DFT results

Calculations on the etch step (*N)2SiF2 + HF(g) + NH3(g) → (*N)SiF3 + *NH + NH3(g) (HF breaking the Si-N back bond, with NH3 as the proton's relay; once the site has reacted with 1 HF; the site also has a dative bond to *NH2) on NH2/NH-terminated β-Si3N4(0001) (6.0 and 6.0 nm⁻², respectively) (simulation cell with a 1.50 nm² cross-section parallel to the surface) with rev-vdW-DF2//r²SCAN+rVV10 (remark: not checked against measurements; a better way to the gas may need less) yield a ΔE_des of the gaseous product of 0.35 eV.
With LAK ΔSCF on r²SCAN geometries, we obtain for the nearest metal to an H on metal at an O vacancy holding one H (charge -1; with two electrons trapped on metals) in amorphous In2O3 (remark: not checked against measurements; a learned potential made the glass; without the cell's charged background, about 0.2 eV higher per unit of positive charge; most sites may ionize in a larger cell; some sites aren't minima in HSE06; some sites include a lasting rearrangement of the glass; most sites are probably less stable than at charge +1) a site-averaged In 3d CLS (9 In sites, site BE minus mean In BE in the defect-free film) of -0.09 eV, an In 3d BE shift vs. the defect-free film's In mean (lowest of 9 In sites) of -0.46 eV, an In 3d core-level shift (CLS) from the mean In 3d BE of the defect-free film, maximum across the 9 sites that are In of 0.20 eV, an In 3d core-level binding energy shift relative to the In average in the defect-free film, averaged over the 4 sites bonded to 4 O and 1 H of 0.02 eV and an In 3d core-level binding energy shift relative to the In average in the defect-free film, averaged over the 4 sites bonded to 5 O and 1 H of -0.21 eV.